The reaction P-O + HF → P-F + H-O of one molecule with one P-O bond in PSG with a 1:8 P:Si atomic ratio (modeled as Si32P4O74) (P–O scission at a site chosen as representative, 1.56 Å bond, target P bound to 4 O, leaving-group O shared by 1 P and 1 Si with a bridging angle of 143°) was studied in r²SCAN on r²SCAN+rVV10 geometries (remark: the same calculation in r2SCAN+rVV10 missed its lab check on reaction energies; the glass is a bond-switching model), where its ΔEr with respect to the isolated gas molecule and the empty glass host (exothermic if < 0) equals -0.07 eV.
Within RPBE//r²SCAN+rVV10, the etch step (*N)2GeF2 + HF(g) + H2O(g) → (*N)GeF3···*NH + H2O(g) (HF adding across the Ge-N back bond, with H2O as the proton's relay; once the site has reacted with 1 HF; Ge in place of the reacting Si atom; the site also has a dative bond to *NH2) on β-Si3N4(0001) surface with 6.0 NH2 groups and 6.0 NH groups per nm² (1.50 nm² surface cell) (remark: not checked against measurements) is found to have an energy of the separated products relative to the separated reactants of 0.13 eV, an overall reaction energy at the best site identified (reactants and products both separated) of -0.12 eV, a ΔE_rxn from isolated reactants to adsorbed products (before desorption) of -0.14 eV and a desorption energy E_des of the volatile product of 0.27 eV.
Within rev-vdW-DF2//r²SCAN+rVV10, the reaction Ru(dmbd)(CO)3 → Ru(dmbd)(CO)2* + CO* (Ru(dmbd)(CO)3 = tricarbonyl(2,3-dimethylbutadiene)ruthenium) at a full inhibitor layer of trimethoxy(propyl)silane (bound by Si(nPr)(OMe)3 → SiC6H15O3* + ½ H2; 1.9 per nm²) on clean Ru(0001) (1.57 nm² supercell) (remark: not checked against measurements; the inhibitors move aside, over an unknown barrier) is found to have a reaction energy to the adsorbed products, relative to the separated reactants of -0.83 eV.
SiI2CH3* → CH3* + SiI2* on the Si-terminated C49-TiSi2(021) surface (a < c < b) was studied in RPBE//rev-vdW-DF2 (remark: not checked against measurements; an adsorbate has partly split), where its reaction energy for separately adsorbed reactants and products equals -0.02 eV.
Within HSE06-D3(BJ)//r²SCAN+rVV10, the etch step (*Si)SiF3 → *SiF + SiF2(g) (SiF2 leaving; once the site has reacted with 2 F2) on F-terminated Si(111) with one F per top-layer Si atom (1.15 nm² surface cell) (remark: r2SCAN+rVV10 missed its lab check on desorption; an adsorbed atom starts beneath the surface) is found to have a ΔE_rxn including desorption of the products of 1.93 eV and a desorption energy of the volatile product of 0.40 eV.
the reaction H2* + F* → HF* + H* on Si-terminated tetragonal MoSi2(112) was studied in r²SCAN+rVV10//rev-vdW-DF2 (remark: not checked against measurements), where its reaction energy for separately adsorbed reactants and products equals 1.00 eV.
Within PBE0-D3(BJ) on r²SCAN+rVV10 geometries, the reaction Hf-O + H2O → Hf-OH + H-O of one molecule with one Hf-O bond in a-HfAl2O5 (one typical reaction site, bond length 2 Å, first shell of the attacked Hf: 7 O, of the leaving O: 1 Al and 2 Hf at 103° and 121° to the bond) (remark: the same calculation in r2SCAN+rVV10 missed its lab check on reaction energies; a learned potential made the glass; other bonds change too; the search is unsure in glasses with a metal; the attacked bond doesn't fully break) is found to have a ΔEr with respect to the isolated gas molecule and the empty glass host (exothermic if < 0) of 0.16 eV.
Within RPBE//rev-vdW-DF2, WCl6* + Si* -> WCl5* + SiCl* on W (110) (remark: this method puts whole depositions too far uphill) is found to have a reaction energy for separately adsorbed reactants and products of -2.88 eV.